Computed values

According to DFT-PBEsol, Th6N5F in C2/m has a ΔEf of -1.79 eV atom⁻¹.
According to DFT-r2SCAN, the hydrogen interstitial (H_i) in kyanite (Al2SiO5) has a single-atom hydrogen binding energy in the host of -3.27 eV, a relaxation volume of one H interstitial of 2.9 Å³ and a difference in total cell magnetic moment (with minus without one interstitial H atom) of 1 μ_B.
According to r2SCANh, the copper indium aluminum sulfide Cu2InAlS4 in I-4 has a ΔEf of -0.85 eV atom⁻¹.
At the r2SCAN+rVV10, without spin-orbit coupling, at 300 K level, AsS3 in P4_132 shows an electron DOS mass of 4.94 mₑ and a DOS effective mass md* for holes of 2.74 mₑ.